- amorphous InGaZnO_x (In/Ga/Zn molar ratio 1/1/2), O atom (bonded to 1 In, 1 Ga and 1 Zn; 3.25 Å from the defect) at an O vacancy (charge +2; the missing O was bonded to 1 In, 1 Ga and 2 Zn; nearest metals Zn at 2.4 Å, In at 2.5 Å, Zn at 2.7 Å, Zn at 2.9 Å and Ga at 3.0 Å): r2SCAN (remark: not checked against measurements; a learned potential made the glass; includes a lasting rearrangement of the glass; without the cell's charged background, about 0.2 eV higher per unit of positive charge; with the core hole its sign may differ) initial-state O 1s binding-energy shift (relative to its element's mean in the defect-free film) -0.14 eV, initial-state O 1s binding-energy shift (relative to the same atom without the defect) 0.07 eV
- V₂N (#162), H hopping between interstitial positions: r2SCAN (remark: not checked against measurements; reaching this path from the most stable site may cost more) migration barrier for diffusion in three dimensions (without zero-point energy) 1.28 eV, migration barrier for diffusion in three dimensions (with zero-point energy) 1.34 eV